First-principles data

Ti3FeNi2 in No. 123
functional: r2SCAN meta-GGA
abs. cross section per particle volume (small sphere in water, 400–700 nm): 11 μm²/μm³
abs. cross section per particle volume (small sphere in water, 700–1350 nm): 7.0 μm²/μm³